Calculated properties

KRbSe2O8F2 (space group No. 1) by DFT (PBEsol) (remark: doubtful) -> electron band mass 2.69 m0
wolframite-type gallium niobate by DFT (PBEsol) -> electron band mass 1.05 m0
Be2Si2AsP3 (space group No. 5) by DFT (r2SCAN) -> electron band mass 0.35 m0
SrCaMgP2 (space group No. 36) by DFT (PBEsol) -> electron band mass 0.33 m0
Bi2Sb4S3Te6 (space group No. 8), isolated sheet, 2-layer slab by HISS -> electron band mass 0.17 m0
Ca6Sn2O (space group No. 164) by hybrid DFT (HSE06) -> electron band mass 0.21 m0
Ba2Zn2PAsO (space group No. 8) by GAM -> electron band mass 0.33 m0
CuAgMnSiS4 (space group No. 82) by DFT (PBEsol) (remark: doubtful) -> electron band mass 3.10 m0
Zn2HgIn3P3S3 (space group Cm) by DFT (PBEsol) -> electron band mass 0.08 m0
In2HfSiO7 (space group No. 8) by DFT-LDA -> electron band mass 0.41 m0
YMoN3 (space group P21/m) by DFT (r2SCAN) -> electron band mass 0.87 m0
Nb3Ni5Sb5 (space group No. 5) by DFT (r2SCAN) -> electron band mass 0.81 m0